Calculated properties

[r²SCAN] AgSnF6 [P-1]: net spin moment = 0.00 μB per atom
[r²SCAN] Th2Mn2Ge2C [C2/m]: net spin moment = 0.00 μB per atom
[r²SCAN] V6Ru5Rh [C2/m]: net spin moment = 0.00 μB per atom
[r²SCAN+U] NbW3(PO4)6 [P1]: net spin moment = 0.15 μB per atom
[r²SCAN] Sc2Sn [P6_3/mmc]: net spin moment = 0.59 μB per atom
[r²SCAN] CdNpO4 [Cmmm]: net spin moment = 0.00 μB per atom
[r²SCAN] AuRhF6 [R-3]: net spin moment = 0.25 μB per atom
[r²SCAN+rVV10] Rb2TaCl4F2 [C2/m]: net spin moment = 0.00 μB per atom
[r²SCAN] FeRhPt [Cmcm]: net spin moment = 1.42 μB per atom
[r²SCAN] RhPd4Pt15 [P4/mmm]: net spin moment = 0.31 μB per atom
[r²SCAN+U+rVV10] Cs3Cu2CdCl9 [C2/m]: net spin moment = 0.00 μB per atom
[r²SCAN] TiAu2Zn3 [C2/m]: net spin moment = 0.00 μB per atom
[r²SCAN] KPuTiO5 [C2/c]: net spin moment = 0.38 μB per atom
[r²SCAN] Y2MgFe [P4/mmm]: net spin moment = 0.46 μB per atom
[r²SCAN+U+rVV10] LiTi2Br8 [C2/m]: net spin moment = 0.09 μB per atom
[r²SCAN] Y4MnOS6 [P6_3mc]: net spin moment = 0.00 μB per atom
[r²SCAN] Fe6RhIr [P4/mmm]: net spin moment = 2.40 μB per atom
[r²SCAN] NaAmTiO4 [P2_1/m]: net spin moment = 0.86 μB per atom
[r²SCAN+rVV10] HfNbTe4 [C2/m]: net spin moment = 0.09 μB per atom
[r²SCAN] Hf2NbMn [P4/mmm]: net spin moment = 0.00 μB per atom
[r²SCAN] NaMn2S4 [P2/m]: net spin moment = 0.00 μB per atom
[r²SCAN+rVV10] K2Ce2VS6 [C2/m]: net spin moment = 0.27 μB per atom
[r²SCAN] ordered CuW0.75Mo0.25O4 [P1]: net spin moment = 0.00 μB per atom
[r²SCAN] Ti2V2Ru [I4/mmm]: net spin moment = 0.00 μB per atom